First-principles data

* SiMe3Cl adsorbed on Ru(0001), with a full layer of H in fcc hollows, molecular adsorbate, areal density 0.99 nm⁻²: r2SCAN+rVV10 in VASP (remark: not checked against measurements) Ead (negative values indicate attraction to the surface) -0.44 eV